First-principles data

| compound | space group | case | functional | result |
|---|---|---|---|---|
| Sb2SSeTe | R3m, no. 160 | biaxially strained by -1.5% in the (0001) plane | LDA | calculated min. direct gap 0.350 eV |
| NaCuH2O2 | C2, no. 5 | - | PBEsol | volume 11 Å³/atom |